Calculated properties

MgLaCu2Ga2 [C2/m], neutral He interstitial, 24-atom cell, from the pure elements by optPBE-vdW (remark: doubtful: it includes the strain energy of another functional's geometry) => energy of formation 1.25 eV
Fe2CoAl4 [I4/mmm], neutral antisite cobalt on the aluminum sublattice, 28-atom simulation cell, with respect to the elemental phases by r2SCAN+rVV10 (remark: doubtful: it includes the strain energy of another functional's geometry) => energy of formation 0.65 eV
WMo3S6Se2 [Imm2], neutral H interstitial, 24-atom cell, from the pure elements by GAM (remark: doubtful: it includes the strain energy of another functional's geometry) => energy of formation 1.51 eV
Y8Pt3PSe4 [R-3m], neutral vacancy on the yttrium sublattice (next to 3 Pt and 3 Se), 32-atom simulation cell, with respect to the elemental phases by PET-OMat-S (machine-learned potential) => energy of formation 2.56 eV
NbCr [Pm-3m], neutral vacancy on the chromium sublattice, in the chromium-rich limit, using a cell of 32 atoms by GGA-PBEsol => energy of formation 1.91 eV
UVC2 [Pnma], neutral vacancy on the uranium sublattice, 32-atom simulation cell, with respect to the elemental phases by r²SCAN => energy of formation 5.70 eV
Sc6ZnBi2 [P-62m], neutral hydrogen interstitial defect, 27-atom simulation cell, with respect to the elemental phases by mBEEF (remark: doubtful: it includes the strain energy of another functional's geometry) => energy of formation -0.84 eV
SnGe5N8 [I-4], neutral vacancy on the nitrogen sublattice (next to 3 Ge), 28-atom simulation cell, with respect to the elemental phases by HSE (remark: doubtful: it includes the strain energy of another functional's geometry) => energy of formation 2.93 eV
AuCu2In [I-4m2], neutral In vacancy, 36-atom cell, from the pure elements by GGA-PBEsol => energy of formation 1.29 eV
CdHgSSe [P3m1], neutral vacancy on the selenium sublattice (site 2 of 3), 36-atom simulation cell, with respect to the elemental phases by SevenNet-l3i5 (machine-learned potential) => energy of formation 1.45 eV
Si7C4Ge3 [P1], neutral lithium interstitial defect, 28-atom simulation cell, with respect to the elemental phases by r²SCAN => energy of formation 1.01 eV
Ag5Al [Cmmm], neutral Ag vacancy (site 2 of 3), 36-atom cell, Ag-rich by AM05 (remark: doubtful: it includes the strain energy of another functional's geometry) => energy of formation 1.20 eV